At the PBEsol level, SrZrO₂ (R3m, rhombohedral) shows a formation energy from the elements of -2.47 eV/atom.
At the PBEsol level, ordered CdTe₀.₇₅Se₀.₂₅ (P6₃mc, hexagonal) shows a formation energy from the elements of -0.40 eV/atom.
According to LDA, ZrPtSiGe (Pmm2, orthorhombic) has a formation energy from the elements of -0.69 eV/atom.
At the revPBE level, ordered Cs₀.₅Na₀.₅Au (P4/mmm, tetragonal) (remark: doubtful: it includes the strain energy of another functional's geometry) shows a formation energy from the elements of -0.27 eV/atom.